## gas-phase reaction e + ClNO → NCl + O⁺ + 2e
ωB97M-V//ωB97X-D3(BJ) results
remark: not checked against measurements
thermodynamic threshold (T = 0 K): 19.06 eV

## the gas-phase dissociative electron attachment e⁻ + Ge(tBu)Cl3 → Ge(tBu)Cl2⁻ + Cl
B2GP-PLYP-D3(BJ)//ωB97X-D3(BJ) results
remark: not checked against measurements
thermodynamic threshold (T = 0 K): 1.19 eV

## electron-attachment-induced SiH₃ loss from gas-phase AlH₂(SiH₃) giving AlH₂⁻
ωB97M-V//ωB97X-D3(BJ) results
remark: not checked against measurements
thermodynamic threshold (T = 0 K): 1.91 eV

## gas-phase ion-pair dissociation e⁻ + RhHCl → RhCl⁺ + H⁻ + e⁻
ωB97M-V//ωB97X-D3(BJ) results
remark: not checked against measurements
thermodynamic threshold (T = 0 K): 10.72 eV

## the gas-phase dissociative ionization e⁻ + RhHCl → RhH⁺ + Cl + 2 e⁻
ωB97M-V//ωB97X-D3(BJ) results
remark: not checked against measurements
thermodynamic threshold (T = 0 K): 11.47 eV

## gas-phase ion-pair formation e⁻ + SiCl3(dmp) → SiCl2(dmp)⁺ + Cl⁻ + e⁻, dmp: 3-dimethylaminopropyl
B2GP-PLYP-D3(BJ)//ωB97X-D3(BJ) results
remark: not checked against measurements
thermodynamic threshold (T = 0 K): 5.43 eV

## the gas-phase dissociative electron attachment e⁻ + SnH2Et2 → SnHEt2 + H⁻
r2SCAN-D4//ωB97X-D3(BJ) results
remark: not checked against measurements
thermodynamic threshold (T = 0 K): 2.41 eV

## the gas-phase dissociative ionization e⁻ + MoClI → MoCl + I⁺ + 2 e⁻
B2GP-PLYP-D3(BJ)//ωB97X-D3(BJ) results
remark: not checked against measurements; includes a large, rough spin-orbit shift
thermodynamic threshold (T = 0 K): 13.02 eV

## gas-phase dissociative ionization e⁻ + Si(SiMe3)Cl2 → Si(SiMe3)Cl + Cl⁺ + 2 e⁻
CCSD(T)//ωB97X-D3(BJ) results
remark: not checked against measurements
thermodynamic threshold (T = 0 K): 16.56 eV

## CH₂⁺ + CH₂ + 2e⁻ channel in electron ionization of gaseous C₂H₄, parent molecule: ethylene
CCSD(T)//ωB97X-D3(BJ) results
thermodynamic threshold (T = 0 K): 17.74 eV

## reaction MoO₂(NH₂)(g) + e⁻ → MoO(NH₂)(g) + O⁻(g)
ωB97M-V//ωB97X-D3(BJ) results
remark: not checked against measurements
thermodynamic threshold (T = 0 K): 4.96 eV

## gas-phase dissociative ionization e⁻ + InH2(OMe) → InH(OMe) + H⁺ + 2 e⁻
ωB97M-V//ωB97X-D3(BJ) results
remark: not checked against measurements
thermodynamic threshold (T = 0 K): 16.44 eV

## gas-phase dissociative ionization e⁻ + InMe2 → InMe + CH3⁺ + 2 e⁻
PBE0-D3(BJ)//ωB97X-D3(BJ) results
remark: not checked against measurements
thermodynamic threshold (T = 0 K): 11.11 eV

## gas-phase reaction e + SiH₂Cl → SiHCl + H⁺ + 2e
CCSD(T)//ωB97X-D3(BJ) results
remark: not checked against measurements
thermodynamic threshold (T = 0 K): 16.09 eV

## electron-attachment-induced SH loss from gas-phase Sn(SH)₃ giving Sn(SH)₂⁻
r2SCAN-D4//ωB97X-D3(BJ) results
remark: not checked against measurements
thermodynamic threshold (T = 0 K): 0.14 eV

## gas-phase ion-pair dissociation e⁻ + SnClI₃ → SnI₃⁺ + Cl⁻ + e⁻
r2SCAN-D4//ωB97X-D3(BJ) results
remark: not checked against measurements
thermodynamic threshold (T = 0 K): 7.50 eV

## the gas-phase dissociative ionization e⁻ + C2H → CH⁺ + C + 2 e⁻, parent molecule: ethynyl radical
PBE0-D3(BJ)//ωB97X-D3(BJ) results
remark: not checked against measurements
thermodynamic threshold (T = 0 K): 18.72 eV

## the gas-phase dissociative ionization e⁻ + MnO(OH) → MnO⁺ + OH + 2 e⁻
r2SCAN-D4//ωB97X-D3(BJ) results
remark: not checked against measurements
thermodynamic threshold (T = 0 K): 12.39 eV

## gas-phase dissociative electron attachment e⁻ + AsCl2(NHMe) → AsCl(NHMe) + Cl⁻
PBE0-D3(BJ)//ωB97X-D3(BJ) results
remark: not checked against measurements
thermodynamic threshold (T = 0 K): -0.19 eV

## dissociative electron attachment to gas-phase AsOI₂ yielding AsI₂⁻ + O
ωB97M-V//ωB97X-D3(BJ) results
remark: not checked against measurements; a ground state's spin is unsure
thermodynamic threshold (T = 0 K): 1.24 eV

## gas-phase ion-pair process e⁻ + GaF(OH) → GaF⁺ + OH⁻ + e⁻
PBE0-D3(BJ)//ωB97X-D3(BJ) results
remark: not checked against measurements
thermodynamic threshold (T = 0 K): 10.80 eV

## gas-phase dissociative ionization e⁻ + SiMe(vinyl) → SiMe⁺ + C2H3 + 2 e⁻
CCSD(T)//ωB97X-D3(BJ) results
remark: not checked against measurements
thermodynamic threshold (T = 0 K): 10.64 eV

## the gas-phase dissociative electron attachment e⁻ + Ru(CO)4(thf) → Ru(CO)3(thf)⁻ + CO, thf: tetrahydrofuran
r2SCAN-D4//ωB97X-D3(BJ) results
remark: not checked against measurements
thermodynamic threshold (T = 0 K): 0.30 eV

## the gas-phase dissociative electron attachment e⁻ + SnMe2Br → SnMe2 + Br⁻
PBE0-D3(BJ)//ωB97X-D3(BJ) results
remark: not checked against measurements
thermodynamic threshold (T = 0 K): -0.70 eV

## dissociative electron ionisation of an isolated MoFCl₃ molecule into MoCl₃⁺, atomic fluorine and 2 outgoing electrons
B2GP-PLYP-D3(BJ)//ωB97X-D3(BJ) results
remark: not checked against measurements
thermodynamic threshold (T = 0 K): 13.51 eV

## gas-phase reaction e + AsO₂F → AsO₂ + F⁺ + 2e
CCSD(T)//ωB97X-D3(BJ) results
remark: not checked against measurements
thermodynamic threshold (T = 0 K): 21.28 eV

## e + BCl(AsH₃) → AsH₃ + BCl+ + 2e (dissociative ionization, gas phase)
r2SCAN-D4//ωB97X-D3(BJ) results
remark: not checked against measurements; the neutral has a lower form
thermodynamic threshold (T = 0 K): 9.62 eV

## dissociative electron ionisation of an isolated AlCl₂(OSiH₃) molecule into AlCl(OSiH₃)⁺, atomic chlorine and 2 outgoing electrons
r2SCAN-D4//ωB97X-D3(BJ) results
remark: not checked against measurements
thermodynamic threshold (T = 0 K): 12.53 eV

## gas-phase ion-pair process e⁻ + Ru(NH₂)₃ → Ru(NH₂)₂⁺ + NH₂⁻ + e⁻
B2GP-PLYP-D3(BJ)//ωB97X-D3(BJ) results
remark: not checked against measurements
thermodynamic threshold (T = 0 K): 9.90 eV

## gas-phase dissociative ionization e⁻ + MoO2Cl2(SMe2) → MoOCl2(SMe2)⁺ + O + 2 e⁻
ωB97M-V//ωB97X-D3(BJ) results
remark: not checked against measurements
thermodynamic threshold (T = 0 K): 12.55 eV

## dissociative electron attachment to gas-phase GeHBr yielding GeH⁻ + Br
B2GP-PLYP-D3(BJ)//ωB97X-D3(BJ) results
remark: not checked against measurements
thermodynamic threshold (T = 0 K): 2.37 eV

## the gas-phase dissociative electron attachment e⁻ + ZnEt(nPr) → Zn(nPr) + C2H5⁻
PBE0-D3(BJ)//ωB97X-D3(BJ) results
remark: not checked against measurements
thermodynamic threshold (T = 0 K): 3.06 eV